DFT results

NbF$_{5}$ on hydroxylated α-Al$_{2}$O$_{3}$(0001) with 15.3 bridging OH per nm², coverage 0.73 per nm², intact by r2SCAN+rVV10 (remark: a bond of the surface opens) -> shortest bond length between an Nb atom of the adsorbate and an O atom of the surface 2.12 Å, smallest H-acceptor separation among surface-donated O-H···F hydrogen bonds 1.88 Å, largest change in niobium-fluorine bond length on adsorption 0.053 Å